| Compound | Symmetry | Case | experimental value | Theory | Remark | Result |
|---|---|---|---|---|---|---|
| Hf4ZrN5 | Immm | (010) surface, 6.8 Å film | - | PBE | - | surface energy γ 1.44 J m-2 |
| B3 titanium(IV) carbide(110) slab | - | 6.7 Å thick film | - | PBE | - | ionization potential 3.76 eV |
| BiCa6Cl6P | P4/mmm | neutral Cu interstitial, 28-atom supercell | - | PBE | - | maximum host-atom displacement Δr_max 2.368 Å |
| O5TaV | Pnma | Sn at the Ta position, 1 of 4 replaced | - | PBEsol | doubtful: the moment doesn't fit the electron count, so bands are partly filled on this k-mesh | calculated largest eigenvalue gap in the neighborhood of the Fermi level 2.214 eV; calculated gap between the highest occupied and lowest unoccupied levels 0.000 eV |
| Mn2P2S5Se | - | sheet | - | PBE | not the ground state; doubtful | vacuum work function 5.03 eV |
| 2H-tungsten(IV) telluride | - | sheet, 3L | - | rev-vdW-DF2 | - | calculated lowest direct bandgap 1.041 eV |
| rhombohedral potassium metaniobate | - | W at the Nb position, 1 of 7 replaced | - | PBE | - | unit-cell parameter a 5.685 Å; lattice constant c 6.965 Å; average of the 3 shortest interatomic distances from the doping site 1.960 Å; atomic volume change ΔΩ/Ω_0 -3.045 % |
| indium trifluoride | R-3c | - | band gap = 8.2 eV | HSE06@PBE | - | calculated band gap 6.29 eV |